Computed values

Crystal; Space group; Case; Theory; Remark; Result
Al2PAs; R3; Zn substituting for Al (site 3 of 4), 1 in 16; MACE-MPA-0 (machine-learned potential); -; substitution energy 0.62 eV
Cr2MnSrO8; No. 147; vanadium-on-chromium substitution, substitution level 1/6; r2SCAN+rVV10; not the ground state; "net spin moment of the cell 14 μB; largest spin moment on one atom 3.721 μB"
Zr4Ta2C5; C2/m; -; DFT (LDA); -; volume 12.9 Å³ per atom
Sn2Ir; -; thin (311)-oriented layer, ≈8-Å-thick layer; hybrid DFT (HSE06); -; calculated band gap 0.00 eV
Mn2NiO8; -; Tc substituting for Mn in a sheet, 1 in 6; DFT (r2SCAN); -; "net spin moment of the cell 6 μB; largest spin moment on one atom 1.540 μB"
PdF3(10-10); No. 150; film 6.3 angstroms in thickness; r2SCAN+SOC; -; calculated smallest direct gap 0.198 eV
Rb2NiH4; I4/mmm; (100) surface, 14.6 Å film; GAM; -; electron affinity 2.04 eV
AlCo2Ge2; -; thin (0001)-oriented layer, ca. 9 Å thick, in the ordered crystal's own setting, outermost Ge sites occupied by Sn; DFT (r2SCAN); -; density of states within about 0.2 eV of the Fermi level 0.640 states/eV per atom